PbSiAs2 (space group I-42d) | mBEEF | energy of formation 0.0 eV/atom